(101)-oriented NiSi contact on (111)-oriented silicon, with tin substituted for silicon at the interface, 1.95×10¹⁴/cm² | DFT-r2SCAN (remark: an idealized interface; this method failed its lab check) | impurity energy at the interface relative to the Si interior -0.54 eV | ΔE_seg (NiSi bulk → interface) -1.06 eV | solute partitioning energy from silicon into NiSi 0.53 eV | change in the conduction-band Schottky barrier with dopant segregation (doped − undoped) -0.05 eV
SrNb2O6 (010)/Cu3VSe4 (110) heterojunction | r2SCAN+rVV10 with HSE06 band edges | valence band offset (SrNb2O6 relative to Cu3VSe4) -3.26 eV | conduction band offset (SrNb2O6 relative to Cu3VSe4) -0.45 eV
monolayer GaTe contacted by ZrSiTe | r2SCAN+rVV10 | energy per unit area to separate the interface into unrelaxed slabs 0.242 J m-2 | vertical distance between the monolayer and the surface 3.73 Å | contact work function 4.884 eV | change in vacuum level upon adsorption of the 2D material -0.064 eV
amorphous Zr0.7Ta0.3O2.15 on SiGe3 | dielectric-dependent PBE0 (remark: a learned potential made the glass; this method failed its lab check) | computed Eg (insulator) 5.617 eV